We ran r2SCAN on rhombohedral As2Ga7P3Sb2 [No. 160] (remark: without LO-TO splitting) and found that its highest phonon wavenumber at q = 0 (without LO–TO splitting) is 367 cm⁻¹.
When orthorhombic Ag4Al [No. 71] is calculated with PET-MAD-S 1.6 (machine-learned potential) (remark: without LO-TO splitting), the highest phonon wavenumber at q = 0 (without LO–TO splitting) is 201 cm⁻¹.
When monoclinic C3Mg2N6Zn [No. 12] (P = 16 GPa) is calculated with PBEsol (remark: without LO-TO splitting), the highest phonon wavenumber at q = 0 (without LO–TO splitting) is 2185 cm⁻¹.
When Sr2CAs2ClBr [Cm] (-1% uniaxial strain along [010]) is calculated with HSE06 (remark: without LO-TO splitting), the highest phonon wavenumber at q = 0 (without LO–TO splitting) is 1117 cm⁻¹.
We ran GFN1-xTB (tight binding) on rhombohedral Ga2InN4Sb [No. 160] (remark: without LO-TO splitting) and found that its highest phonon wavenumber at q = 0 (without LO–TO splitting) is 579 cm⁻¹.
We ran PBEsol on monoclinic AsCa2ClI2Mg [No. 6] (remark: without LO-TO splitting) and found that its highest phonon wavenumber at q = 0 (without LO–TO splitting) is 330 cm⁻¹.
We ran PBEsol on tetragonal Ga3La2Mg [No. 123] (remark: without LO-TO splitting) and found that its highest phonon wavenumber at q = 0 (without LO–TO splitting) is 216 cm⁻¹.
We ran rigid-ion Morse (force field) on trigonal GeMg4O8Si [No. 156] (remark: without LO-TO splitting) and found that its highest phonon wavenumber at q = 0 (without LO–TO splitting) is 887 cm⁻¹.
When tetragonal AlH5Rb2 [No. 123] is calculated with LDA (remark: without LO-TO splitting), the highest phonon wavenumber at q = 0 (without LO–TO splitting) is 1480 cm⁻¹.
When Zr6ScGa2C3 [C2/m] is calculated with PBEsol (remark: without LO-TO splitting), the highest phonon wavenumber at q = 0 (without LO–TO splitting) is 598 cm⁻¹.
When triclinic AgAuN4Te2 [No. 2] (+1.5% [010] uniaxial strain, lateral dimensions fixed) is calculated with r²SCAN+D3(BJ) (remark: without LO-TO splitting), the highest phonon wavenumber at q = 0 (without LO–TO splitting) is 2401 cm⁻¹.
When Ag2Cu [P4/nmm] is calculated with PBEsol (remark: without LO-TO splitting), the highest phonon wavenumber at q = 0 (without LO–TO splitting) is 220 cm⁻¹.
When Ru2ZnAl3 [Cmmm] is calculated with PBEsol (remark: without LO-TO splitting), the highest phonon wavenumber at q = 0 (without LO–TO splitting) is 366 cm⁻¹.
We ran MACE-MPA-0 (machine-learned potential) on tetragonal BaCa2Y [No. 123] (remark: doubtful: it relaxed to a cell whose proportions differ from the given one's by over 8%; without LO-TO splitting) and found that its highest phonon wavenumber at q = 0 (without LO–TO splitting) is 138 cm⁻¹.
We ran vdW-DF2 on cubic Pd3Rh [No. 221] (with the lattice vectors of Pd3Ag) (remark: without LO-TO splitting) and found that its highest phonon wavenumber at q = 0 (without LO–TO splitting) is 159 cm⁻¹.
When In2SnSTe2 [P3m1] (on the lattice of In2GeSTe2) is calculated with r2SCAN (remark: without LO-TO splitting), the highest phonon wavenumber at q = 0 (without LO–TO splitting) is 166 cm⁻¹.
When tetragonal CuTa3W2 [No. 123] is calculated with r2SCAN (remark: without LO-TO splitting), the highest phonon wavenumber at q = 0 (without LO–TO splitting) is 191 cm⁻¹.
When ZrNbW4 [F-43m] is calculated with PBEsol (remark: without LO-TO splitting), the highest phonon wavenumber at q = 0 (without LO–TO splitting) is 285 cm⁻¹.
We ran r²SCAN+D3(BJ) on WSCl4 [P-1] (at 1 GPa) (remark: without LO-TO splitting) and found that its highest phonon wavenumber at q = 0 (without LO–TO splitting) is 574 cm⁻¹.
When rhombohedral CdS2Se2Zn3 [No. 160] (with the lattice vectors of MgZn3S2Se2) is calculated with r2SCAN (remark: without LO-TO splitting), the highest phonon wavenumber at q = 0 (without LO–TO splitting) is 335 cm⁻¹.
When cubic PdSc2Zn [No. 225] is calculated with PET-MAD-S 1.6 (machine-learned potential) (remark: without LO-TO splitting), the highest phonon wavenumber at q = 0 (without LO–TO splitting) is 229 cm⁻¹.
We ran HSE06 on monoclinic AgCoTe4 [No. 10] (P = 1 GPa) (remark: without LO-TO splitting) and found that its highest phonon wavenumber at q = 0 (without LO–TO splitting) is 260 cm⁻¹.
We ran HSE06 on Nb6InBi [Pm-3] (remark: without LO-TO splitting) and found that its highest phonon wavenumber at q = 0 (without LO–TO splitting) is 205 cm⁻¹.
When cubic Cl6Rb2S [No. 225] is calculated with LDA (remark: without LO-TO splitting), the highest phonon wavenumber at q = 0 (without LO–TO splitting) is 360 cm⁻¹.